## CaBe2Ge2-type As$_2$Ni$_2$Sm
r2SCAN results
volume: 16.2 Å³ per atom

## ScNi2In (space group Fm-3m)
r2SCAN results
median phonon energy weighted by contribution to the resistivity at 77 K: 12 meV

## BiO$_2$Rb (space group C2/c), at 300 kelvin
r2SCAN results
κ-weighted median phonon group velocity for transport along the most conductive direction: 1.6 km/s
median lifetime of heat-carrying phonons along the direction of highest thermal conductivity: 15 ps

## MgS (space group R3m), holes
r2SCAN+SOC results
maximum PF/τ at 300 K: 13 ×10¹⁰ W/(m K² s)
maximum PF/τ at 600 K: 35 ×10¹⁰ W/(m K² s)
maximum PF/τ at 900 K: 55 ×10¹⁰ W/(m K² s)

## gamma-O$_2$Se (space group Pmc2$_1$)
r2SCAN+rVV10 and r2SCAN results
remark: signs depend on the cell's orientation
piezoelectric modulus e$_{15}$: -0.89 C/m2
piezoelectric modulus e$_{24}$: -0.34 C/m2
piezoelectric modulus e$_{31}$: -0.55 C/m2
piezoelectric modulus e$_{32}$: -0.14 C/m2
piezoelectric modulus e$_{33}$: -0.77 C/m2

## chalcopyrite CuGaSe$_2$, Ga 2p3/2 core level
HSE06 results
E$_B$ measured from E$_{VBM}$: 1114.30 eV

## NaI·2H$_2$O (space group P$\bar{1}$), holes
HSE06+SOC results
maximum PF/τ at 300 K: 12 ×10¹⁰ W/(m K² s)
maximum PF/τ at 600 K: 11 ×10¹⁰ W/(m K² s)
maximum PF/τ at 900 K: 10 ×10¹⁰ W/(m K² s)

## F$_2$O$_6$P$_2$Pt (space group P$\bar{3}$), at 300 kelvin
r2SCAN+rVV10 results
median mean free path (MFP) of heat-conducting phonons: 61 nm
median group velocity of heat-carrying phonons: 3.1 km/s
median phonon lifetime (heat-carrying modes): 18 ps

## CrEuO$_4$ (space group I4$_1$/amd), at 300 kelvin
r2SCAN results
median mean free path (MFP) of heat-conducting phonons: 42 nm
median group velocity of heat-carrying phonons: 2.9 km/s
median phonon lifetime (heat-carrying modes): 14 ps

## CsSbS2 (space group P21/c), holes
HSE06+SOC results
thermopower at 600 K for a doping level of 1e+18 cm⁻³: 770 μV/K
thermopower at 600 K for a doping level of 1e+19 cm⁻³: 572 μV/K
thermopower at 600 K for a doping level of 1e+20 cm⁻³: 373 μV/K
thermopower at 600 K for a doping level of 1e+21 cm⁻³: 172 μV/K

## Ba3SrTi4O12 (space group I4mm)
HSE06 results
electronic dielectric constant: 4.98
refractive index (RI): 2.23
birefringence magnitude: 0.088
electronic zero-frequency reflectivity R(0): 0.145
high-frequency polarizability α$_∞$: 34.6 Å³ per formula unit

## HoNaS$_2$ (space group R$\bar{3}$m), at 600 kelvin
r2SCAN results
κ-weighted median phonon group velocity for transport along the most conductive direction: 1.7 km/s
median lifetime of heat-carrying phonons along the direction of highest thermal conductivity: 3.8 ps